First-principles data

With MACE-MPA-0 (machine-learned potential), we obtain for TiRh2Si [#139] a compression modulus of 222 GPa.
With EAM (force field), we obtain for TaPt2 [#62] (remark: doubtful: it relaxed to a cell whose proportions differ from the given one's by over 8%) a compression modulus of 173 GPa.
With r²SCAN, we obtain for barium metatantalate (BaTa2O6) [#162] a compression modulus of 98 GPa.
Calculations on Cs2SiH2F4 [#12] with SevenNet-l3i5 (machine-learned potential) yield a compression modulus of 10 GPa.
Calculations on MgCuP [#129] with WC yield a compression modulus of 99 GPa.
With PET-OMAD-S (machine-learned potential), we obtain for Ta4Mo2Zn3Ga [Amm2] a compression modulus of 199 GPa.
With MACE-MPA-0 (machine-learned potential), we obtain for Zr3Ti3NbN7 [#160] a compression modulus of 264 GPa.
Calculations on Fe6Pt3PdNi2 [P4/mmm] with r²SCAN yield a compression modulus of 199 GPa.